Simulation summary

r2SCAN+rVV10 predicts that ScTe₂ (space group P-3m1) has a magnetic moment of 0.00 μB per atom. r2SCANh gives PbTiTeO₆ (space group P-31c) a magnetic moment of 0.00 μB per atom.